Simulation summary

Sb2Se3, sheet
functional: PBEsol
electron affinity: 4.90 eV